| compound | symmetry | functional | remark | formation enthalpy [eV per atom] |
|---|---|---|---|---|
| Ba3Ag2Sn2 | C2/m, no. 12 | r²SCAN+SOC | doubtful: it includes the strain energy of another functional's geometry | -0.6 |